Simulation summary

At the LDA level, TaNbMo2C2 (space group P3m1) (P3m1-type order, 40% pairs of dissimilar atoms) shows an a-axis lattice constant of 3.067 Å, a unit-cell parameter c of 9.423 Å, a density ρ of 10.60 g/cm³ and an average nearest-neighbor distance of 2.120 Å.
According to PBEsol, FeCo2Sn3 (space group Cmmm) (+1% uniaxial strain along [100]) has an a-axis lattice constant of 5.305 Å, a b-axis length of 8.924 Å, a unit-cell parameter c of 4.229 Å, a density ρ of 8.788 g/cm³, an average nearest-neighbor distance of 2.596 Å and a shortest Fe–X distance (X in the first shell) of 2.595 Å.